crystal	case	method	remark	result
α-cristobalite SiO2(101) with a single-silanol density of 4.9 nm⁻²	gain peak (mostly the O-H stretch of hydrogen-bonded OH bonded to Si; the higher in wavenumber of 2 such) in the infrared difference spectrum (after less before, reacting groups only, field normal to the surface, 20 cm-1 line width) of the step O-H* + Mo(NtBu)2(NMe2)2 → O-Mo(NtBu)2(NMe2)* + HNMe2, slab model with a cell area of 1.6 nm²	r2SCAN+rVV10	such values missed their lab check in r2SCAN+rVV10; the product may have lower forms	vibrational frequency in the harmonic approximation 3608 cm⁻¹
(001) face of silicon (2×1 structure, rest of the surface covered with H)	band of the bend of GeH bonded to Ge and two Si (the higher in wavenumber of 2 such; one mode per cell) at the reacting site after the step H2O(g) → OH* + H* (at the two atoms of one dimer (bare Ge and bare Ge)), slab model with a cell area of 2.4 nm²	r2SCAN+rVV10	the product may have lower forms	vibrational frequency in the harmonic approximation 573 cm⁻¹; harmonic frequency ω of the deuterated analog (D for H) 408 cm⁻¹